Simulation summary

amorphous phase of In-Ga-Zn-O with 1:3:6 cation stoichiometry, Ga atom (bonded to 4 O; 3.97 Å from the defect) at an O vacancy holding one H (charge -1; as H on metal; the missing O was bonded to 1 Ga and 3 Zn; nearest metals Ga at 1.7 Å, Zn at 2.0 Å, Zn at 2.7 Å, Zn at 3.1 Å and Zn at 3.2 Å) | LAK on r2SCAN geometries (remark: such values missed their lab check; a learned potential made the glass; it may ionize in a larger cell; metals trap two of the electrons, and in HSE06 such forms are almost never as stable as charge +1) | ⁷¹Ga quadrupolar coupling constant C_Q 20.6 MHz
amorphous indium gallium oxide with an atomic In:Ga ratio of 1:5, Ga atom (bonded to 4 O at 1.83 to 1.86 Å) (the 2nd highest in coupling of 3 such), undefected host, quenched structure no. 2 | LAK on r2SCAN geometries (remark: such values missed their lab check; a learned potential made the glass) | ⁷¹Ga quadrupolar coupling constant C_Q 9.2 MHz
reduced-density amorphous InGaZnO4 (ρ = 5.53 g cm⁻³), Ga atom (bonded to 4 O; 3.51 Å from the defect) at an O vacancy holding one H (charge -1; as H on metal; the missing O was bonded to 1 Ga and 2 Zn; nearest metals Ga at 1.8 Å, Zn at 2.1 Å, Zn at 2.6 Å, In at 2.9 Å and Ga at 3.1 Å) | HSE06 on r2SCAN geometries (remark: such values missed their lab check; a learned potential made the glass; the structure isn't a minimum in HSE06; it may ionize in a larger cell; metals trap two of the electrons, and in HSE06 such forms are almost never as stable as charge +1; includes a lasting rearrangement of the glass) | ⁷¹Ga quadrupolar coupling constant C_Q -21.3 MHz
amorphous indium gallium oxide with an atomic In:Ga ratio of 1:1, Ga atom (bonded to 4 O; 3.25 Å from the defect) at an O vacancy (charge +2; the missing O was bonded to 3 In; nearest metals In at 1.9 Å, In at 2.3 Å, In at 2.4 Å, In at 3.1 Å and Ga at 3.2 Å) | HSE06 on r2SCAN geometries (remark: such values missed their lab check; a learned potential made the glass) | ⁷¹Ga quadrupolar coupling constant C_Q -15.5 MHz
amorphous phase of In-Ga-Zn-O with 1:3:2 cation stoichiometry, Ga atom (bonded to 4 O; 2.86 Å from the defect) at interstitial H (charge -1; as a hydroxyl; nearest metals Ga at 2.4 Å, Zn at 2.7 Å, Ga at 2.9 Å, In at 3.1 Å and In at 3.2 Å) | HSE06 on r2SCAN geometries (remark: such values missed their lab check; a learned potential made the glass; metals trap two of the electrons, and in HSE06 such forms are almost never as stable as charge +1; includes a lasting rearrangement of the glass) | ⁷¹Ga quadrupolar coupling constant C_Q -17.3 MHz
amorphous phase of In-Ga-Zn-O with 2:3:1 cation stoichiometry, Ga atom (bonded to 5 O; 2.63 Å from the defect) at an O vacancy (charge +2; the missing O was bonded to 1 In and 2 Ga; nearest metals In at 2.1 Å, Ga at 2.3 Å, Ga at 2.5 Å, Ga at 2.6 Å and Ga at 3.5 Å) | HSE06 on r2SCAN geometries (remark: such values missed their lab check; a learned potential made the glass; the sign means little, as η is near 1) | ⁷¹Ga quadrupolar coupling constant C_Q -6.2 MHz
am-Ga2O3, Ga atom (bonded to 5 O at 1.85 to 2.11 Å), undefected host, quenched structure no. 1 | HSE06 on r2SCAN geometries (remark: such values missed their lab check; a learned potential made the glass) | ⁷¹Ga quadrupolar coupling constant C_Q -21.6 MHz
amorphous Ga-Zn oxide (Ga:Zn = 2:1), Ga atom (bonded to 4 O; 3.37 Å from the defect) at an O vacancy holding one H (charge +1; as H on metal; the missing O was bonded to 2 Ga and 1 Zn; nearest metals Ga at 1.8 Å, Zn at 2.2 Å, Ga at 2.8 Å, Ga at 3.1 Å and Ga at 3.3 Å) | DFT (r2SCAN) (remark: such values missed their lab check; a learned potential made the glass) | ⁷¹Ga quadrupolar coupling constant C_Q -13.1 MHz | asymmetry parameter of the nuclear quadrupole interaction 0.69
amorphous phase of In-Ga-Zn-O with 1:4:1 cation stoichiometry, Ga atom (bonded to 5 O; 3.34 Å from the defect) at an O vacancy holding one H (charge +1; as H on metal; the missing O was bonded to 1 In and 2 Ga; nearest metals Ga at 1.9 Å, In at 2.5 Å, Ga at 2.9 Å, Ga at 2.9 Å and Ga at 3.3 Å) | LAK on r2SCAN geometries (remark: such values missed their lab check; a learned potential made the glass) | ⁷¹Ga quadrupolar coupling constant C_Q -23.1 MHz
amorphous phase of In-Ga-Zn-O with 4:1:1 cation stoichiometry, Ga atom (bonded to 4 O; 2.45 Å from the defect) at interstitial H (charge -1; as a hydroxyl; nearest metals Zn at 2.3 Å, Ga at 2.5 Å, In at 2.5 Å, Zn at 2.7 Å and Ga at 2.8 Å) | DFT (r2SCAN) (remark: such values missed their lab check; a learned potential made the glass; it may ionize in a larger cell; metals trap two of the electrons, and in HSE06 such forms are almost never as stable as charge +1; the sign means little, as η is near 1) | ⁷¹Ga quadrupolar coupling constant C_Q -14.1 MHz | asymmetry parameter of the nuclear quadrupole interaction 0.97
amorphous phase of In-Ga-Zn-O with 1:1:4 cation stoichiometry, Ga atom (with a share of the trapped electrons; neighbours O at 1.84, 1.96 and 2.08 Å; nearest metal Zn at 2.41 Å; 2.56 Å from the defect) at interstitial H (charge -1; as a hydroxyl; nearest metals Zn at 2.2 Å, Zn at 2.4 Å, Zn at 2.4 Å, Ga at 2.6 Å and In at 2.9 Å) | HSE06 on r2SCAN geometries (remark: such values missed their lab check; a learned potential made the glass; it may ionize in a larger cell; metals trap two of the electrons, and in HSE06 such forms are almost never as stable as charge +1) | ⁷¹Ga quadrupolar coupling constant C_Q -37.8 MHz | asymmetry parameter of the nuclear quadrupole interaction 0.54
amorphous gallium zinc oxide with an atomic Ga:Zn ratio of 5:1, Ga atom (bonded to 5 O; 2.88 Å from the defect) at an O vacancy holding two H (charge 0; as two H on metals; the missing O was bonded to 2 Ga and 2 Zn; nearest metals Zn at 1.8 Å, Ga at 2.0 Å, Ga at 2.1 Å, Zn at 2.3 Å and Ga at 3.3 Å) | HSE06 on r2SCAN geometries (remark: such values missed their lab check; a learned potential made the glass) | ⁷¹Ga quadrupolar coupling constant C_Q -21.6 MHz
amorphous phase of In-Ga-Zn-O with 1:2:1 cation stoichiometry, Ga atom (bonded to 4 O; to 5 O without the defect; 2.36 Å from the defect) at an O vacancy (charge +2; the missing O was bonded to 1 In, 2 Ga and 1 Zn; nearest metals Ga at 2.4 Å, Zn at 2.5 Å, In at 2.5 Å, Ga at 2.8 Å and Ga at 3.6 Å) | LAK on r2SCAN geometries (remark: such values missed their lab check; a learned potential made the glass) | ⁷¹Ga quadrupolar coupling constant C_Q 14.5 MHz
amorphous phase of In-Ga-Zn-O with 1:1:2 cation stoichiometry, Ga atom (bonded to 4 O; 2.59 Å from the defect) at interstitial H (charge -1; as a hydroxyl; nearest metals Zn at 2.6 Å, Zn at 2.6 Å, Ga at 2.6 Å, Ga at 2.6 Å and In at 2.9 Å) | LAK on r2SCAN geometries (remark: such values missed their lab check; a learned potential made the glass; metals trap two of the electrons, and in HSE06 such forms are almost never as stable as charge +1; includes a lasting rearrangement of the glass) | ⁷¹Ga quadrupolar coupling constant C_Q 18.3 MHz
amorphous phase of In-Ga-Zn-O with 2:1:1 cation stoichiometry, Ga atom (bonded to 4 O; 2.68 Å from the defect) at an O vacancy holding one H (charge -1; as H on metal; the missing O was bonded to 1 In and 2 Ga; nearest metals Ga at 1.8 Å, In at 2.1 Å, Ga at 2.7 Å, In at 3.2 Å and Zn at 3.3 Å) | HSE06 on r2SCAN geometries (remark: such values missed their lab check; a learned potential made the glass; it may ionize in a larger cell; metals trap two of the electrons, and in HSE06 such forms are almost never as stable as charge +1; includes a lasting rearrangement of the glass) | ⁷¹Ga quadrupolar coupling constant C_Q 24.8 MHz
amorphous indium gallium oxide with an atomic In:Ga ratio of 1:2, Ga atom (neighbours O at 1.89, 1.93, 1.94, 1.97 and 2.22 Å; nearest metal In at 2.99 Å; 2.28 Å from the defect) at interstitial H (charge +1; as a hydroxyl; nearest metals Ga at 2.3 Å, In at 2.5 Å, In at 2.5 Å, Ga at 2.7 Å and Ga at 2.9 Å) | DFT (r2SCAN) (remark: such values missed their lab check; a learned potential made the glass) | ⁷¹Ga quadrupolar coupling constant C_Q 28.8 MHz | asymmetry parameter of the nuclear quadrupole interaction 0.53